Calculated properties

DFT-HSE06 gives V_O near the interface of m-HfO2 (001) over amorphous SiO2 (0.6 Å from interface 2 in a-SiO2, coordinated by 1 Hf and 1 Si) (remark: one site in one model; a metastable level; not converged with the cell's size; this method missed its lab check) a thermodynamic transition level ε(+2/+1) referenced to the valence band maximum of monoclinic HfO2 of 4.05 eV, an ε(+2/+1) below the conduction band minimum of monoclinic HfO2 of 1.63 eV, an E(+2/+1) − EV, with EV of amorphous SiO2 of 4.66 eV and a thermodynamic transition level (+2/+1), energy below the conduction band minimum of amorphous SiO2 of 2.81 eV.